| crystal | space group | case | theory | remark | result | experimental value |
|---|---|---|---|---|---|---|
| cubic BeS2 | Pa-3 | - | PBEsol | - | average volume per atom 13.7 Å3/atom | - |
| trigonal ZrSi2C3 | P3m1 | - | PBEsol | - | average volume per atom 12.2 Å3/atom | - |
| hexagonal titanium monosulfide (TiS) | P63/mmc | ε = -3.6% along [1-100], all other strain components zero | HSE06 | - | lowest zone-center optical phonon frequency (negative if imaginary) 265.5 cm⁻¹ | - |
| trigonal In3Pd2Cu | P-3m1 | - | PBEsol | - | formation enthalpy -0.33 eV atom⁻¹ | - |
| monoclinic GaInSe2Te | Cm | under biaxial strain of -2.25% in the (001) plane | r2SCAN+D3(BJ) | without LO-TO splitting | highest phonon wavenumber at q = 0 (without LO–TO splitting) 304 cm⁻¹ | - |
| monoclinic Ga2Al3InN6 | Cm | under biaxial strain of +3% in the (001) plane | PBEsol | - | average volume per atom 12.0 Å3/atom | - |
| rhombohedral RbNCO | R3m | - | HSE06 | - | formation enthalpy -1.02 eV atom⁻¹ | - |
| cubic RuCr | Pm-3m | - | PBEsol | - | average volume per atom 12.7 Å3/atom | - |
| trigonal GaCsAsH | P3m1 | - | PBEsol | - | formation enthalpy -0.38 eV atom⁻¹ | - |
| Ga3AlSbP3 | Pm | - | PBEsol | - | B_0 75 GPa | - |
| tetragonal AuCuPt2 | I4/mmm | in the Pt2CuZn lattice | r2SCAN | - | in-plane ρλ product 7.336 10⁻¹⁶ Ω m²; ρ × λ parallel to the c axis 7.399 10⁻¹⁶ Ω m² | - |
| trigonal Zn2CdCu3O6 | P3m1 | - | AM05+U | - | calculated bandgap 0.00 eV | - |
| tetragonal Zn2NiRh | P4/mmm | - | HSE06 | - | formation enthalpy -0.44 eV atom⁻¹ | - |
| orthorhombic ordered RhCd0.5Hg1.5 | Cmmm | - | LDA | - | calculated bandgap 0.00 eV | - |
| trigonal Cu2CaSe2 | P-3m1 | - | GAM | - | lowest zone-center optical phonon frequency (negative if imaginary) 27.80 cm⁻¹ | - |
| tetragonal Mo2LaSi2C | P4/mmm | +2.4% axial strain in the [110] direction | vdW-DF3-opt2 | - | density of electronic states g(E) within roughly 0.2 eV on either side of the Fermi level 0.472 states/eV per atom; strain energy E_s 6.850 meV/atom; σ_uniaxial (tensile > 0) 5.596 GPa | - |
| monoclinic AuKCs3I2Cl | Pm | in the Cs3RbAuI2Cl lattice | PBEsol | - | calculated direct band gap 3.384 eV | - |
| trigonal HgCd2Mg3Te6 | P3m1 | - | PET-MAD-S 1.6 (machine-learned potential) | - | lowest zone-center optical phonon frequency (negative if imaginary) 18.78 cm⁻¹; mean phonon thermal conductivity κ_ph at a temperature of 300 K 2.730 W/(m K); κ_L (⊥ c, 300 K) 3.102 W/(m K); lattice thermal conductivity parallel to c (300 K) 1.986 W/(m K); isotopically pure lattice thermal conductivity κ_pure at 300 K, averaged over x, y and z 2.786 W/(m K) | - |
| KLaTi2O6 | Imm2 | - | BEEF-vdW | - | formation enthalpy -3.07 eV atom⁻¹ | - |
| triclinic ordered CuIn0.5Al0.5Se1.5S0.5 | P1 | - | r2SCAN | without LO-TO splitting | highest phonon wavenumber at q = 0 (without LO–TO splitting) 403 cm⁻¹ | - |
| orthorhombic Sn2Cu | Pnnm | - | PBEsol | - | density of electronic states g(E) within roughly 0.2 eV on either side of the Fermi level 0.380 states/eV per atom; intraband plasma frequency ω_p (isotropic average) 6.900 eV; product of resistivity and electron mean free path, averaged over directions 11.50 10⁻¹⁶ Ω m² | - |
| tetragonal Bi2PbSrCs2 | P-4m2 | - | PBEsol | - | average volume per atom 45.6 Å3/atom | - |
| tetragonal Ni2BaP2 | I4/mmm | - | r2SCAN+SOC | - | density of electronic states g(E) within roughly 0.2 eV on either side of the Fermi level 0.677 states/eV per atom | - |
| tetragonal BeCsAs | P4/nmm | - | PBEsol | doubtful | ε_∞ (isotropic average) 9.505; mean long-wavelength refractive index 3.083 | - |
| trigonal NbZrCSi | P-3m1 | - | PET-MAD-S 1.6 (machine-learned potential) | - | B_0 170 GPa | - |
| Tl2NaInF6 | I4/m | - | TASK | - | electron effective mass m* 0.63 mₑ | - |
| rhombohedral vanadium diboride (VB2) | R-3m | +0.8% axial strain in the [0001] direction | rSCAN | - | calculated bandgap 0.00 eV | unstrained VB2 (P6/mmm): band gap = 0 eV (a metal, no gap) |
| rhombohedral ZrCu2Cl6 | R3 | - | r2SCAN+D3(BJ) | - | D_calc 3.463 g/cm³; mean nearest-neighbour (NN) spacing 2.253 Å; cell length a 6.349 Å; c lattice constant 17.76 Å; average of the 6 shortest interatomic distances from the Zr site 2.486 Å | - |
| 27R-SiC | R3m | -1.5% uniaxial strain along [1-100] | MACE-MPA-0 (machine-learned potential) | - | lowest zone-center optical phonon frequency (negative if imaginary) 91.65 cm⁻¹ | - |
| tetragonal Sc3LuS4F4 | I4mm | - | OFR2 | - | average volume per atom 13.9 Å3/atom | - |
| tetragonal Al2B3N5 | I-4m2 | under biaxial strain of +1% in the (100) plane | PBEsol | - | average volume per atom 7.7 Å3/atom | - |
| hexagonal Rh2Ti | P63/mmc | - | r2SCAN | - | D_calc 9.865 g/cm³; mean nearest-neighbour (NN) spacing 2.544 Å; cell length a 4.292 Å; c lattice constant 5.354 Å; average of the 11 shortest interatomic distances from the Ti site 2.699 Å | - |